First-principles data

- SnCdO3 [R3c, no. 161]: HSE06 calculated band gap 2.50 eV [experiment: SnCdO3 (perovskite): band gap = 3.0 eV]
- AlDy, (110) film, ~10 Å thick, outermost Dy replaced by Lu: PBEsol mean distance to the nearest neighbour 3.040 Å, height between the outermost atoms 7.718 Å, distance from a replaced site to the nearest atom of the rest of the film 2.983 Å
- Pt3YAs(100) surface [I4mm, no. 107], thickness t = 8.0 Å: MACE-MPA-0 (machine-learned potential) surface energy 1.14 J/m2
- Bi4Pt2Rh [C2/m, no. 12]: PBEsol volume 23.7 Å³/atom
- PtPdRuO6 [P312, no. 149]: optB88-vdW density of states within about 0.4 eV of the Fermi level 0.481 states/eV per atom, spin polarisation near the Fermi level -55.77 %, largest spin moment on one atom 1.246 μB, energy of mixing from RuPd2O6 and RuPt2O6 in the P-31m structure -3.501 meV/atom
- Al3AsSb2 [P63mc, no. 186], neutral Sb self-interstitial (Sb_i), 48-atom host supercell: rVV10 (remark: doubtful: the moment doesn't fit the electron count, so bands are partly filled on this k-mesh) calculated gap between filled and empty levels 0.000 eV
- NbNi2Te2Se [P21/m]: rVV10 volume 22.2 Å³/atom
- BaAuSbSe3 [P21/m], (010) surface, 4.1 Å film: HISS+SOC calculated band gap 1.12 eV
- ScSbTe [I4/mmm], (100) surface, 6.2 Å film: SCAN+rVV10 work function 4.77 eV
- Ga9NAs8 [P31m, no. 157], neutral As monovacancy (VAs) (site 1 of 3), 36 atoms per supercell, pure elements as reference: HSE06 (remark: doubtful: it includes the strain energy of another functional's geometry) formation energy 3.39 eV
- Ga2Ru [Fddd, no. 70]: SCAN calculated band gap 0.32 eV [experiment: optical gap = 0.85 eV (298 K)]
- Fe10O11 [P-1, no. 2], Fe-site Os (OsFe) (site 3 of 5), 1 of 20 replaced: r²SCAN (remark: not the ground state) substitution energy 3.39 eV
- Mg4CaSrAs2P2 [Cmmm, no. 65]: PBEsol volume 22.4 Å³/atom
- ordered YTe0.5Se0.5 [P63/mmc, no. 194], Se-site S (SSe), 1 of 8 replaced: r2SCAN+D3(BJ)-ATM+SOC (remark: doubtful: it includes the strain energy of another functional's geometry) substitution energy -0.65 eV
- VSe2H, sheet: PBEsol calculated widest gap near the Fermi level 1.469 eV, calculated gap between filled and empty levels 1.469 eV
- ZnCu2Au [Pmm2, no. 25], Zn-site In (InZn), 1 of 8 replaced: r2SCAN+SOC density of states within about 0.4 eV of the Fermi level 0.283 states/eV per atom